Calculated properties

| compound | symmetry | measured | theory | result |
|---|---|---|---|---|
| rhombohedral BiAlO3 | R3c | density = 8.201 g/cm³ (perovskite, from unit-cell volume) | hybrid DFT (HSE06) | calculated lowest direct bandgap 4.22 eV; theoretical density 8.49 g cm⁻³; formation energy ΔE_cp relative to the most competing phases 70 meV atom⁻¹ |
| Ca2N | R-3m | - | r2SCAN, for the best-conducting or the mean polarisation | photon energy for an interband contribution of 1 to the imaginary permittivity (light polarized along the best-conducting direction or polarization-averaged) 1.94 eV; lowest plasmon energy for the most conductive or the average polarisation 1.47 eV |